Calculated properties

- amorphous InGaZnO4 of low density (5.53 g/cm³), Zn atom (bonded to 5 O; 3.37 Å from the defect) at interstitial H (charge -1; as H on metal; nearest metals In at 1.8 Å, In at 2.0 Å, In at 3.3 Å, Zn at 3.4 Å and Ga at 3.4 Å): LAK on r2SCAN geometries (remark: such values missed their lab check; a learned potential made the glass; usually not the lowest form at this charge) ⁶⁷Zn quadrupole coupling constant (C_Q) -11.0 MHz
- amorphous indium gallium zinc oxide with an atomic ratio of In:Ga:Zn = 1:3:2, Zn atom (neighbours O at 1.96, 2.00 and 2.03 Å; H at 1.66 Å; nearest metal Zn at 3.04 Å; 1.66 Å from the defect) at interstitial H (charge -1; as H on metal; nearest metals Zn at 1.7 Å, Zn at 1.7 Å, Ga at 2.8 Å, Ga at 3.0 Å and Ga at 3.4 Å): LAK on r2SCAN geometries (remark: such values missed their lab check; a learned potential made the glass; usually not the lowest form at this charge) ⁶⁷Zn quadrupole coupling constant (C_Q) 19.9 MHz, quadrupole asymmetry parameter η 0.11
- amorphous In-Ga-Zn oxide (In:Ga:Zn = 1:3:6), Zn atom (bonded to 4 O at 1.94 to 2.02 Å) (the lower in coupling of 2 such), defect-free, quenched sample 3: HSE06 on r2SCAN geometries (remark: such values missed their lab check; a learned potential made the glass) ⁶⁷Zn quadrupole coupling constant (C_Q) -18.2 MHz
- amorphous In-Zn oxide (In:Zn = 1:5), Zn atom (bonded to 3 O and 1 H; to 4 O without the defect; 1.67 Å from the defect) at interstitial H (charge -1; as H on metal; nearest metals Zn at 1.7 Å, Zn at 1.7 Å, In at 2.7 Å, In at 3.0 Å and Zn at 3.0 Å): HSE06 on r2SCAN geometries (remark: such values missed their lab check; a learned potential made the glass; usually not the lowest form at this charge) ⁶⁷Zn quadrupole coupling constant (C_Q) 13.8 MHz
- gallium zinc oxide (amorphous, 2 Ga per 1 Zn), Zn atom (bonded to 4 O at 1.93 to 2.00 Å), defect-free, quenched sample 1: r2SCAN with semicore states (remark: such values missed their lab check; a learned potential made the glass) ⁶⁷Zn quadrupole coupling constant (C_Q) -10.9 MHz
- amorphous Ga-Zn oxide (Ga:Zn = 1:1), Zn atom (bonded to 4 O at 1.93 to 2.14 Å), defect-free, quenched sample 2: r2SCAN with semicore states (remark: such values missed their lab check; a learned potential made the glass) ⁶⁷Zn quadrupole coupling constant (C_Q) 24.8 MHz
- amorphous indium gallium zinc oxide with an atomic ratio of In:Ga:Zn = 2:1:2, Zn atom (bonded to 4 O; 3.82 Å from the defect) at an O vacancy (charge +2; the missing O was bonded to 1 In and 3 Zn; nearest metals Zn at 1.8 Å, Zn at 2.7 Å, In at 3.1 Å, Zn at 3.5 Å and Ga at 3.6 Å): HSE06 on r2SCAN geometries (remark: such values missed their lab check; a learned potential made the glass; includes a lasting rearrangement of the glass) ⁶⁷Zn quadrupole coupling constant (C_Q) 20.0 MHz
- amorphous indium gallium zinc oxide with an atomic ratio of In:Ga:Zn = 3:1:2, Zn atom (bonded to 6 O; 3.61 Å from the defect) at an O vacancy holding one H (charge +1; as H on metal; the missing O was bonded to 3 In; nearest metals In at 2.1 Å, In at 2.2 Å, In at 2.6 Å, Zn at 3.3 Å and Zn at 3.5 Å): LAK on r2SCAN geometries (remark: such values missed their lab check; a learned potential made the glass) ⁶⁷Zn quadrupole coupling constant (C_Q) 14.9 MHz
- amorphous In-Ga-Zn oxide (In:Ga:Zn = 3:1:1), Zn atom (bonded to 4 O; 3.85 Å from the defect) at interstitial H (charge -1; as H on metal; nearest metals In at 1.9 Å, In at 2.1 Å, In at 2.9 Å, In at 3.2 Å and In at 3.7 Å): HSE06 on r2SCAN geometries (remark: such values missed their lab check; a learned potential made the glass; usually not the lowest form at this charge; includes a lasting rearrangement of the glass; the sign means little, as η is near 1) ⁶⁷Zn quadrupole coupling constant (C_Q) 8.7 MHz
- indium zinc oxide (amorphous, 1 In per 3 Zn), Zn atom (bonded to 4 O at 1.90 to 2.06 Å), defect-free, quenched sample 1: LAK on r2SCAN geometries (remark: such values missed their lab check; a learned potential made the glass) ⁶⁷Zn quadrupole coupling constant (C_Q) 26.9 MHz
- amorphous indium gallium zinc oxide with an atomic ratio of In:Ga:Zn = 1:2:1, Zn atom (bonded to 4 O; 2.92 Å from the defect) at interstitial H (charge +1; as a hydroxyl; nearest metals Ga at 2.4 Å, Ga at 2.4 Å, Zn at 2.4 Å, Ga at 2.7 Å and Zn at 2.9 Å): r²SCAN (remark: such values missed their lab check; a learned potential made the glass) ⁶⁷Zn quadrupole coupling constant (C_Q) -21.0 MHz, quadrupole asymmetry parameter η 0.12
- gallium zinc oxide (amorphous, 1 Ga per 5 Zn), Zn atom (bonded to 4 O at 1.94 to 2.08 Å), defect-free, quenched sample 1: HSE06 on r2SCAN geometries (remark: such values missed their lab check; a learned potential made the glass) ⁶⁷Zn quadrupole coupling constant (C_Q) 13.0 MHz
- amorphous indium gallium zinc oxide with an atomic ratio of In:Ga:Zn = 5:1:6, Zn atom (bonded to 5 O; to 4 O without the defect; 3.63 Å from the defect) at an O vacancy holding one H (charge -1; as H on metal; the missing O was bonded to 2 In and 2 Zn; nearest metals In at 1.6 Å, In at 1.9 Å, In at 2.5 Å, Zn at 2.5 Å and Zn at 2.8 Å): LAK on r2SCAN geometries (remark: such values missed their lab check; a learned potential made the glass; it may ionize in a larger cell; metals trap two of the electrons, and in HSE06 such forms are almost never as stable as charge +1; includes a lasting rearrangement of the glass; the sign means little, as η is near 1) ⁶⁷Zn quadrupole coupling constant (C_Q) -13.4 MHz
- amorphous In-Ga-Zn oxide (In:Ga:Zn = 4:2:3), Zn atom (bonded to 3 O at 1.89 to 1.98 Å), defect-free, quenched sample 3: r2SCAN with semicore states (remark: such values missed their lab check; a learned potential made the glass) ⁶⁷Zn quadrupole coupling constant (C_Q) 50.7 MHz
- amorphous indium gallium zinc oxide with an atomic ratio of In:Ga:Zn = 2:1:3, Zn atom (bonded to 5 O at 1.94 to 2.24 Å), defect-free, quenched sample 2: r²SCAN (remark: such values missed their lab check; a learned potential made the glass; the sign means little, as η is near 1) ⁶⁷Zn quadrupole coupling constant (C_Q) 14.6 MHz, quadrupole asymmetry parameter η 0.93
- indium zinc oxide (amorphous, 1 In per 1 Zn), Zn atom (bonded to 4 O; 3.93 Å from the defect) at interstitial H (charge -1; as a hydroxyl; nearest metals Zn at 2.5 Å, In at 2.6 Å, In at 2.7 Å, Zn at 2.8 Å and In at 2.8 Å): r²SCAN (remark: such values missed their lab check; a learned potential made the glass; it may ionize in a larger cell; metals trap two of the electrons, and in HSE06 such forms are almost never as stable as charge +1; includes a lasting rearrangement of the glass) ⁶⁷Zn quadrupole coupling constant (C_Q) 23.6 MHz, quadrupole asymmetry parameter η 0.40